DFT results

| Formula | Symmetry | Case | Theory | Remark | Result |
|---|---|---|---|---|---|
| MgPb4S3Se2 | Cm | +1.5% shear strain between [001] and [010] | DFT-PBEsol | - | effective mass of electrons 0.21 m₀ |
| Na2LaBiSb | P4/nmm | - | PET-OMat-S (machine-learned potential) | without LO-TO splitting | maximum zone-center phonon frequency (no LO-TO splitting) 279 cm^-1 |